* Ba6N6ORe2 in R-3, rhombohedral, -1.6% biaxial strain in the (0001) plane: PBEsol (remark: doubtful) net magnetization 0.07 μB/atom
* ClMnMoS4 in P4/nmm, tetragonal: r2SCAN+rVV10 net magnetization 0.00 μB/atom
* AlGd3 in P4mm, tetragonal: HSE06 (remark: not the ground state) net magnetization 0.00 μB/atom
* Co5Pd4 in I4/mmm, tetragonal: WC net magnetization 1.16 μB/atom
* Br2Cl4CsIrRb in I-4m2, tetragonal, +2.4% biaxial strain in the (001) plane: r2SCAN net magnetization 0.11 μB/atom
* EuCu2Al3 in P6/mmm: rMS-RPBEl net magnetization 1.13 μB/atom
* C12H24MnN6O2S4 in P2_1/c, monoclinic, at 4 GPa: MVS net magnetization 0.10 μB/atom
* Mn3NiS6 in R-3, rhombohedral: PBEsol net magnetization 0.78 μB/atom
* Cs2CrClBr5 in I4mm: PBEsol net magnetization 0.23 μB/atom
* MoTe8VW2 in P3m1, trigonal, +1.5% biaxial strain in the (0001) plane: LDA net magnetization 0.06 μB/atom
* Co4GeHf5 in P4/mmm, tetragonal: HISS (remark: doubtful) net magnetization 0.48 μB/atom
* MgMnSe2 in P-4m2, tetragonal, -1% biaxial strain in the (001) plane: HSE06 net magnetization 1.25 μB/atom